Simulation summary

Crystal	Space group	Theory	Remark	mh* (harmonic average over directions) [m_e]
Ti3VO8	Cm	r²SCAN	doubtful	4.696